| crystal | space group | system | theory | remark | result |
|---|---|---|---|---|---|
| a-InGaZnO (In:Ga:Zn = 4:2:3) | - | Zn atom (neighbours O at 1.93, 1.95, 2.02 and 2.05 Å; nearest metal In at 3.04 Å; 2.35 Å from the defect) at interstitial H (charge +1; as a hydroxyl; nearest metals Zn at 2.4 Å, Zn at 2.5 Å, Ga at 2.6 Å, In at 2.7 Å and In at 2.8 Å) | r2SCAN ΔSCF | not checked against measurements; a learned potential made the glass; without the cell's charged background, about 0.2 eV higher per unit of positive charge | Zn 2p core-level binding energy shift relative to the Zn average in the defect-free film 0.30 eV |
| wurtzite GaN | P63mc | Ge on Ga's site next to interstitial H, net spin 1 μB at charge +1 and 0 μB at charge 0, in a metastable form at charge +1 | HSE06 + one-dimensional multiphonon theory | one charge is never the lowest (negative U); the pair isn't bound at some charges; such values missed their lab check badly, and real capture can be far faster | electron trapping cross-section at 300 K, direct multiphonon mechanism, trap charge +1 before capture 3.2e-14 cm²; electron trapping cross-section at 150 K, direct multiphonon mechanism, trap charge +1 before capture 3.2e-14 cm²; electron trapping cross-section at 450 K, direct multiphonon mechanism, trap charge +1 before capture 3.8e-14 cm²; electron trapping coefficient at 300 K via direct multiphonon emission, trap charge state +1 prior to capture 8.4e-07 cm³/s; thermal activation energy of σn near 300 K, electron capture at q = +1 0.01 eV; hole capture cross-section σp at 300 K via direct multiphonon emission, defect charge q = 0 before capture 6.1e-17 cm² |
| tetragonal BaTiO3 | - | Rh substituting for Ti (Rh(Ti)) | r2SCAN with HSE06 band edges | the perfect host is probably unstable at 0 K; a charge may not be stable; such peaks were too low in GaN | free-to-bound emission peak (radiative electron capture, initial q = 0) 1.24 eV |
| one Cl2 molecule on free-standing graphene with a 10-atom vacancy cluster (two fused rings) edged by 8 C-H groups (one H per rim carbon) | - | - | rev-vdW-DF2 on r2SCAN+rVV10 geometries | r2SCAN+rVV10 missed its lab check on the few such cases measured; Cl comes free of the sheet; one such state, which may not be the lowest | energy relative to the free gas (dissociated) -1.03 eV |
| wz-AlN with Si and compensating vacancies on 12.5% and 4.17% of the cation lattice sites, respectively | - | stress-free, one quasi-random Al40Si6N48 cell, lowest unconstrained path found for polarization reversal in 48 formula units | HSE06 on r2SCAN+rVV10 geometries | - | calculated band-gap energy (at the transition state) 4.08 eV |
| a-Si3N4 with 4.3 NH2/nm² and 4.3 NH/nm² | - | RuO4 adsorbed on a full inhibitor layer of 1,2,4-triazole (bound by triazole + NH2* → C2H2N3* + NH3; 3.4 per nm²), less one molecule per cell,, 1.16 nm² cell, gas at 10 Pa | transition-state theory on rev-vdW-DF2//r2SCAN+rVV10 | not checked against measurements; one patch of a glass that a learned potential made; the slab has a lower form; with estimated vibrations | log₁₀ of the equilibrium fractional surface coverage of the undissociated molecule at 250 °C, reactions excluded -7.2 |
| PtSi(111) surface | Pnma, #62 | outer planes as cut: Si/Pt/Si/Si at depths of 0.0/0.3/0.4/0.5 Å, axes: 5.7 × 3.6 × 6.0 Å | optB88-vdW//rev-vdW-DF2 | not checked against measurements | surface energy (at mid-range chemical potentials) 1.31 J/m² |
| bare Cu(100) | - | ordered monolayer of the amine C8H19N (R-NH2 → RNH2*, R = octyl) | BEEF-vdW on rev-vdW-DF2 geometries | this kind of calculation missed its lab check; at one density or more, not every molecule is bonded to the surface | SAM packing density with the lowest energy per adsorbate (3.94 vs 4.51 vs 5.26) 4.51 molecules/nm² |
| a free-standing (001) film of 6 cation layers cut from polar orthorhombic (Pca21) Hf0.5Zr0.5O2 | - | polar axis c, Hf and Zr in alternate planes, with 2 HF taken up on each face per 26 Å² cell, faces named by its polarization as cut | r2SCAN+rVV10 | not checked against measurements; the film left that phase as it relaxed, and what it became depends on the search | average bond length of 2-fold coordinated F at the positive polar surface 2.15 Å; average q_Bader of F bound to 2 cations (P+ face) -0.78 e; average bond length of 3-fold coordinated O at the positive polar surface 2.07 Å; average q_Bader of O bound to 3 cations (P+ face) -1.29 e; mean bond distance to the cations for 2-coordinate OH on the positively polarised face 2.15 Å; mean net charge from Bader analysis of OH with 2 cation neighbours on the polarisation's positive face -0.65 e |
| amorphous In-Ga-O with In:Ga = 3:1 | - | O atom (neighbours In at 2.07 Å (which has 6 O), In at 2.07 Å (5 O), In at 2.11 Å (6 O)), defect-free, quenched sample 4, 1 eV broadening, energy scale calibrated to ZnO's measured peak | r2SCAN with half a core hole | such values missed their lab check; a learned potential made the glass | onset energy of the oxygen K-edge NEXAFS spectrum at the 0.25 Mb level 531.45 eV; centre of gravity of the oxygen K-edge X-ray absorption spectrum over 528–548 eV 538.40 eV; oxygen K-edge absorption peak energy (1st of 2 peaks) 533.8 eV; O K-edge absorption peak energy (2nd of 2 peaks) 538.4 eV |
| atomic H adsorbed on Si-terminated CoSi2(111) precovered with 13.5 Si per nm² | - | 1.12 nm² cell | r2SCAN+rVV10//rev-vdW-DF2 | the same calculation in rev-vdW-DF2 missed its lab check on clean surfaces | formation energy relative to H2(g) -0.52 eV; E_ads − E_ads(clean surface), positive if weaker -0.02 eV |
| I-transfer step from adsorbed SiH3I to the Mo(321) surface, SiH3I* → SiH3* + I* | - | - | harmonic transition-state theory on rev-vdW-DF2 | this method missed its lab check on barriers; it probably has a faster way to split; no saddle, as the path falls straight to the products; a reactant or product has no intact minimum | log10(k_rev/s⁻¹) at 300 °C, per site at unit coverages -7.0 |
| wurtzite GaN containing 33.3 at.% yttrium relative to total cations | - | stress-free, one quasi-random Ga32Y16N48 cell | DFT-PBEsol | not checked against measurements | longitudinal bulk acoustic wave velocity along the c axis, open circuit 6.34 km s⁻¹ |
| the aqueous reaction H2O + SiH(GeH3)3 → SiH(OH)(GeH3)2 + GeH4 | - | undissociated molecules at 1 mol/L in pure water, no explicit solvent | DLPNO-CCSD(T)/CBS//B3LYP-D4 plus ωB97M-V/SMD solvation | checked against only a few measurements | change in Gibbs energy on reaction at 25 °C -44.1 kJ/mol |
| gaseous HfF(NMe2) | - | name: (dimethylamido)fluorohafnium | ωB97M-V//ωB97X-D3(BJ) | not checked against measurements | IP_vert 6.82 eV; adiabatic ionisation energy 6.59 eV; vertical electron affinity 0.16 eV; EA_adiab 0.31 eV; vertical detachment energy of the anion 0.42 eV |
| isolated neutral He–Ca atom pair | - | lowest electronic state found | scalar-relativistic r2SCAN | - | HOMO eigenvalue at an interatomic distance of 0.05 Å -2.92 eV; HOMO eigenvalue at an interatomic distance of 0.07 Å -2.88 eV; HOMO eigenvalue at an interatomic distance of 0.1 Å -2.76 eV; HOMO eigenvalue at an interatomic distance of 0.125 Å -3.10 eV; HOMO eigenvalue at an interatomic distance of 0.15 Å -2.72 eV; HOMO eigenvalue at an interatomic distance of 0.2 Å -2.47 eV |
| Al(N(CH3)3) dissociation to Al + N(CH3)3 (all species adsorbed on Ir(111)) | - | - | rev-vdW-DF2 | this method missed its lab check | intrinsic activation energy of the surface step, from the adsorbed reactant 1.33 eV |
| polar tetragonal (P4mm) PbTiO3(001) slab between the (001) faces of two short-circuited platinum electrodes | - | 17 cation planes thick, ending in PbO, fcc Pt strained to fit the film, abrupt single-domain model, with Sr in place of all the outermost cations at its top interface, polarized toward the top interface | PBEsol on r2SCAN+rVV10 geometries | not checked against measurements; carriers spilled into the film in r2SCAN+rVV10, so barriers and fields reflect a pinned band edge, not the interface | internal electric field along the film normal (positive along the polarization) -3.9 MV/cm |
| benzaldehyde adsorbed on hydroxylated anatase TiO2(001), with 4.7 terminal OH per nm² | - | coverage 0.78 per nm², intact | r2SCAN+rVV10 | the real surface's reconstruction is left out | shortest O-H···O hydrogen bond length, from surface H to acceptor O 1.67 Å; largest C-C bond length change upon adsorption -0.018 Å; largest C-O bond length change, adsorbed minus free molecule 0.016 Å |
| dissociation of SiClN(C(CH3)(NCH3))(CH3)* into SiN(C(CH3)(NCH3))(CH3)* and Cl* on Ni-terminated δ-Ni2Si(100) (cell axes b < a < c) | - | - | harmonic transition-state theory on rev-vdW-DF2 | this method missed its lab check on barriers; the surface itself rearranges | log10 of the forward rate constant in s⁻¹ at 200 °C 9.8; log10 of the forward rate constant in s⁻¹ at 300 °C 10.3; log10 of the forward rate constant in s⁻¹ at 400 °C 10.6; log10(k_rev/s⁻¹) at 300 °C, per site at unit coverages 9.6 |
| aqueous half-reaction [Sb(OH)5(H2O)] + 2 H⁺ + 2 e⁻ ⇌ [Sb(OH)3] + 3 H2O | - | - | r2SCAN-D4/SMD//B3LYP-D4 with 12 explicit outer waters | the method's mean absolute error on like measurements is 0.30 V | standard half-cell reduction potential versus SHE 0.47 V |
| bixbyite In2O3 | Ia-3, #206 | F substituting for O neighboring the F interstitial (F(O)–F(i)), charge +1, spin 1/2, about C1 symmetry, nucleus: In with 6 O at 2.09 to 2.22 Å, 2.09 Å from the atom with the most spin | PBEsol on HSE06 geometries | - | CQ(¹¹⁵In) 188 MHz; spin density integrated over the atom's Voronoi cell 0.001 electrons |
| amorphous In-Zn-O with In:Zn = 1:1 | - | H atom (neighbours In at 1.97 Å (which has 5 O), In at 1.98 Å (5 O); nearest O at 2.56 and 2.79 Å) at an O vacancy holding one H (charge +1; as H on metal; the missing O was bonded to 4 In; nearest metals In at 2.1 Å, In at 2.1 Å, In at 2.4 Å, In at 2.5 Å and In at 3.6 Å) | HSE06 on r2SCAN geometries | such values missed their lab check, which had only other elements; a learned potential made the glass | ²H quadrupole coupling C_Q (eQV_zz/h) 0.049 MHz; EFG asymmetry parameter η 0.22 |
| KNbO3 perovskite | - | (001) film at +3% biaxial strain, space group Amm2 | DFT-PBEsol | not checked against measurements | strain energy relative to the unstrained cell 44.6 meV per formula unit; mean in-plane stress (positive for tension) 3.9 GPa |